Computed values

compound  space group  case  method  Seebeck coefficient with 10²⁰ electrons per cm³ at 600 K, with scattering in proportion to the density of states [μV/K]  Seebeck coefficient with 10²⁰ holes per cm³ at 600 K, with scattering in proportion to the density of states [μV/K]
HfTeS  C2/m  temperature: 600, bands: hse06, doping: 20  Boltzmann transport with scattering in proportion to the density of states (r²SCAN's bands fitted to HSE06's, with spin-orbit coupling)  102  139
LuBi  P-6m2, no. 187  temperature: 600, bands: hse06, doping: 20  Boltzmann transport with scattering in proportion to the density of states (r²SCAN's bands fitted to HSE06's, without spin-orbit coupling)  92  26
Ba3Bi4  Fdd2, no. 43  temperature: 600, bands: hse06, doping: 20  Boltzmann transport with scattering in proportion to the density of states (r²SCAN's bands fitted to HSE06's, with spin-orbit coupling)  -30  56
PtSeS  P3m1  temperature: 600, bands: hse06, doping: 20  Boltzmann transport with scattering in proportion to the density of states (r²SCAN's bands fitted to HSE06's, with spin-orbit coupling)  -168  131